1. Ca12Sb3(BO3)4As (#194): r²SCAN bulk modulus 67 GPa
2. 4H polytype of InAs: r2SCAN+rVV10 density 5.60 g/cm³, energy above competing phases -270 meV/atom, cohesive energy 3.21 eV/atom [experiment: InAs (zinc blende, F-43m): cohesive energy 549 kJ/mol; InAs (zincblende, F-43m): density 5.667 g/cm³]
3. IrOsSbTeSeS (#4): HSE06 computed least direct gap 1.34 eV, computed band gap with spin-orbit coupling 0.72 eV
4. K2Ca7 (#164): r2SCAN+rVV10 largest atomic moment 0.08 μB, magnetisation 0.00 T, size of the spin polarisation at Fermi level 0.00 %, lead of parallel spins over the best other order -14 meV per magnetic atom
5. Cs3Tb2Te2BrCl4 (#59): r2SCAN+rVV10 mean electron mass 0.82 electron masses
6. NdCu2O4 (010) surface (#15), on: anion: r²SCAN adsorption energy of H on an anion -1.63 eV
7. MgZnMoO5 (#12): derived from HSE06, and from the study of self-trapping (r2SCAN, with the carrier's self-interaction removed), with any spin-orbit correction computed band gap, with any spin-orbit shift, less the depth of the self-trapped electron's level 2.21 eV
8. Pt2NiAl (#139): r²SCAN energy of formation -0.69 eV per atom
9. Ba23CdIn16P32 (#3), no spin: HSEsol density 4.85 g/cm³
10. Ca2Pd (10-10) surface (#189): r²SCAN work function 2.60 eV
11. Ba3Sr9Bi4Br12 (Pmmm): r²SCAN shear modulus 16 GPa, Young's modulus 40 GPa
12. LaY3Se4 (10-12) surface (#194): r2SCAN+rVV10 work function 2.92 eV
13. Rb3Li2CuSb2 (#166): HSE06 computed band gap 1.68 eV
14. K6MnSb5S12 (#5): r2SCAN+rVV10 (remark: the magnetic order is undecided) net moment 0.17 μB per atom
15. MoSn16Ge8Si7 (#81): r²SCAN energy of formation 0.19 eV per atom
16. RaBaGaTaO6 (331) surface (#216): r²SCAN (remark: may be polar) surface energy 1.43 J/m²
17. HgZnSi2As4 (I-4): G₀W₀@r2SCAN (with r2SCAN's spin-orbit coupling added) computed least direct gap by G0W0 with spin-orbit coupling 1.46 eV, computed excess of the least direct gap over the band gap by G0W0 with spin-orbit coupling 0.00 eV
18. BiMnO5 (#15): r2SCAN+rVV10 shear modulus 13 GPa, Young's modulus 35 GPa
19. RbCuTe (#198): PBEsol computed least direct gap 1.34 eV, computed band gap with spin-orbit coupling 0.99 eV
20. NaV3N4 (#164): r²SCAN energy of formation -0.95 eV per atom
21. Pd2SiSe4 (I422): rev-vdW-DF2 net moment 0.00 μB per atom
22. Li3CuGa2Al2Ge8N16 (#1): the study of doping limits (r2SCAN, against HSE06's band edges) p-type doping limit above the valence-band top 0.94 eV, n-type doping limit below the conduction-band bottom 0.86 eV, lower doping limit 0.86 eV
23. In4Se5S (#44): r2SCAN+rVV10 energy of formation -0.68 eV per atom
24. FeGa4 (100) surface (#229): r²SCAN surface energy 1.31 J/m²